Simulation summary

Formula, Case, Method, Remark, Segregation energy from a substitutional site in bulk CuAl2 (negative if bound) [eV]
S substituting for Al at the (101)[010] symmetric tilt grain boundary in θ-CuAl2, "substituting on the most compressed Al site, one solute atom per 0.92 nm²", r²SCAN, not checked against measurements; a lower structure of the clean boundary exists; the solute relaxes over 1 Å off that site, -0.22